formula, symmetry, case, method, result
SrFeCr2O8, "P-3m1, no. 164", "neutral O vacancy defect (1-fold site), 36-atom cell", PBEsol, N(E) within ~0.4 eV of EF 0.353 states/eV per atom; near-EF spin polarization -64.33 %; net magnetic moment of the simulation cell (spin only) 12 Bohr magnetons; largest on-site spin moment 3.177 Bohr magnetons
V2CoNi5, "I4/mmm, no. 139", -, BEEF-vdW, N(E) within ~0.4 eV of EF 1.117 states/eV per atom; near-EF spin polarization 36.59 %; largest on-site spin moment 0.610 Bohr magnetons
TaS2, "P4_2/mnm, no. 136", -, PBEsol, N(E) within ~0.4 eV of EF 0.481 states/eV per atom
Mg4Co, "I4/m, no. 87", "neutral Mg self-interstitial, 60-atom cell", PBEsol, N(E) within ~0.4 eV of EF 0.526 states/eV per atom; near-EF spin polarization -5.68 %; net magnetic moment of the simulation cell (spin only) 2.6 Bohr magnetons; largest on-site spin moment 1.028 Bohr magnetons